First-principles data

r2SCAN+rVV10 gives orthorhombic Br4 Rb2 Zn1 (Pnma) a formation enthalpy of -1.62 eV/atom.
r2SCAN+rVV10 predicts that tetragonal B4 H16 Li1 Y1 (P4̄2m) has a formation enthalpy of -0.33 eV/atom.